First-principles data

1. EuNaFr2I6 (Fm-3m, cubic), Eu-151 Mossbauer data: r2SCAN+rVV10 δ_IS (Eu, rel. to EuF3) -3.8 mm/s
2. EuLi2GeSe4 (I-42m, tetragonal), Eu-151 Mossbauer data: r²SCAN δ_IS (Eu, rel. to EuF3) -13.5 mm/s, Eu quadrupole coupling constant -2.43 mm/s, Eu-site V_zz -1.93 ×10²¹ V/m², η of the EFG at Eu 0.00
3. Eu2NaSe3 (Immm, orthorhombic), Eu-151 Mossbauer data: r2SCAN+rVV10 δ_IS (Eu, rel. to EuF3) -6.1 mm/s, Eu quadrupole coupling constant -0.97 mm/s, Eu-site V_zz -0.77 ×10²¹ V/m², η of the EFG at Eu 0.60
4. EuNa3Br6 (R3, rhombohedral), Eu-151 Mossbauer data: r2SCAN+rVV10 δ_IS (Eu, rel. to EuF3) -1.5 mm/s
5. CaEuPb2 (P4/mmm), 151Eu Mössbauer spectrum: r²SCAN δ_IS (Eu, rel. to EuF3) -9.3 mm/s, Eu quadrupole coupling constant -8.27 mm/s, Eu-site V_zz -6.58 ×10²¹ V/m², η of the EFG at Eu 0.00
6. AlAuEu (Pnma, orthorhombic), Eu-151 Mossbauer data: r²SCAN δ_IS (Eu, rel. to EuF3) -7.1 mm/s, Eu quadrupole coupling constant 12.42 mm/s, Eu-site V_zz 9.89 ×10²¹ V/m², η of the EFG at Eu 0.36
7. Nb2Ti2EuNa3O12 (P1, triclinic), Eu-151 Mossbauer data: r²SCAN δ_IS (Eu, rel. to EuF3) 0.5 mm/s
8. EuAuCd (Pnma), 151Eu Mössbauer spectrum: r²SCAN δ_IS (Eu, rel. to EuF3) -7.6 mm/s, Eu quadrupole coupling constant 8.06 mm/s, Eu-site V_zz 6.41 ×10²¹ V/m², η of the EFG at Eu 0.38
9. Pb3Pt3EuLa2 (Amm2, orthorhombic), Eu-151 Mossbauer data: r²SCAN δ_IS (Eu, rel. to EuF3) -8.2 mm/s, Eu quadrupole coupling constant 3.57 mm/s, Eu-site V_zz 2.84 ×10²¹ V/m², η of the EFG at Eu 0.29
10. Eu2O2(CO3) (Cmcm), 151Eu Mössbauer spectrum: r²SCAN δ_IS (Eu, rel. to EuF3) 0.9 mm/s
11. ordered Cs0.5Rb0.5EuSb (P4mm, tetragonal), Eu-151 Mossbauer data: r2SCAN+rVV10 δ_IS (Eu, rel. to EuF3) -9.5 mm/s, Eu quadrupole coupling constant 7.02 mm/s, Eu-site V_zz 5.58 ×10²¹ V/m², η of the EFG at Eu 0.07
12. Ga3Co2Eu (Cmcm, orthorhombic), Eu-151 Mossbauer data: r²SCAN δ_IS (Eu, rel. to EuF3) -9.0 mm/s, Eu quadrupole coupling constant -14.67 mm/s, Eu-site V_zz -11.7 ×10²¹ V/m², η of the EFG at Eu 0.02